Calculated properties

According to r2SCAN, TaPd$_5$ in Cmmm (+2.4% biaxial strain in (010), no Poisson relaxation) has a lowest optical phonon at the zone centre (negative if imaginary) of 79.54 cm⁻¹.
According to PBEsol, HgZn$_5$Se$_2$Te$_4$ in P3m1 has a volume of 27 Å³/atom.
At the HSE06 level, SrCaAu$_2$Zn in Imm2 shows a volume of 25 Å³/atom.
According to LDA, Nb5Ge in Cmmm has a density of states within about 0.2 eV of the Fermi level of 0.836 states/eV per atom.
According to r2SCAN, PbCd2Se3 in Imm2 has a formation energy of -0.6 eV/atom.
At the rSCAN level, Ti2Mo2Cu in I4/mmm shows a density of states within about 0.2 eV of the Fermi level of 0.951 states/eV per atom.
According to DD-PBE0, IBr in P2$_1$/c (fixed ICl cell) has a calculated smallest direct gap of 1.983 eV.
According to EAM (force field), TaMo$_2$ in Cmcm (remark: without LO-TO splitting) has a highest zone-center phonon of 254 cm-1.
According to PBEsol+U, HgZn$_3$STe$_3$ in P3m1 (+1.6% isotropic strain within the (10-10) plane) has an energy relative to the unstrained cell of 3.403 meV/atom and a mean in-plane stress, positive in tension of 1.334 GPa.
At the HSE06 level, BaSrMgIn in F-43m shows a calculated band gap of 0.0 eV.
According to optB88-vdW, CaZnSi in Cmcm has a calculated band gap of 0.0 eV.
At the PBEsol level, RbCdLaF$_6$ in P312 (remark: without LO-TO splitting) shows a highest zone-center phonon of 419 cm-1.
At the r²SCAN+rVV10 level, Be$_4$SO$_3$ in Amm2 shows a volume of 9 Å³/atom.
At the HSE06 level, CaAg$_4$Sb$_2$ in R-3m shows a calculated band gap of 0.0 eV.
At the HISS level, Ni2PdO4 in Cmmm shows a magnetic moment of 0.0 μB/atom.
At the PBEsol level, Co$_3$ZnAl$_2$ in P4/mmm shows a formation energy of -0.4 eV/atom.
At the PBEsol level, K$_2$ThSnS$_4$ in P2/m shows a calculated smallest direct gap of 1.554 eV.
According to r2SCAN, RbLaPbF6 in P3 has a hole mass (harmonic mean over directions) of 4.016 m_e.
According to PBEsol, Mg$_3$ZnSe$_2$Te$_2$ in R3m has an elastic Debye temperature of 218.2 K.
At the r2SCAN level, Ga$_2$Sb in P6$_3$/mmc shows a density of states within about 0.4 eV of the Fermi level of 0.330 states/eV per atom and a highest zone-centre vibration of the computed cell of 133.4 cm⁻¹.
At the r2SCAN level, Cs$_6$Ag$_3$AuI$_2$ in I4mm shows a formation energy of -0.6 eV/atom.
According to r2SCAN, InGa$_2$N$_2$As in P3m1 (under an applied pressure of 5 GPa) (remark: without LO-TO splitting) has a highest zone-center phonon of 666 cm-1.
At the PET-OMAD-S (machine-learned potential) level, IrPdSi in F-43m shows a bulk modulus of 220 GPa.
According to HSE06, AgAlSe$_2$ in P3m1 (+1.5% strain along [1-100], no Poisson relaxation) (remark: without LO-TO splitting) has a highest zone-center phonon of 362 cm-1.